NOClF4 (space group I4cm), at 0.5 GPa | HSE06+D3 | theoretical minimum vertical band gap 3.696 eV
γ-SeO2 (space group Pmc21), shear strain of +5.4% between the [001] and [100] directions | PBEsol+D3 | theoretical minimum vertical band gap 3.662 eV
Hg3Zn2S2Te3 (space group Imm2) | HISS | theoretical minimum vertical band gap 0.852 eV
PbGeP2 (space group I-42d) | HSEsol | theoretical minimum vertical band gap 0.425 eV
Ag6AsPO8 (space group R3), (10-10) biaxial strain, ε = -4.5% | MS-PBEl (remark: doubtful: the cells may differ in a second way, such as a distortion that only some of them made, so their differences needn't come from the stated change) | theoretical minimum vertical band gap 0.308 eV
C18H10F2N2 (space group P21/c) | HISS | theoretical minimum vertical band gap 3.173 eV
NaCaLaBr6 (space group P3), on the lattice of NaSrLaBr6 | GW (G₀W₀@HSE06) | theoretical minimum vertical band gap 6.591 eV
TiSn2S3Se3 (space group R3) | HSE06 hybrid DFT | theoretical minimum vertical band gap 1.249 eV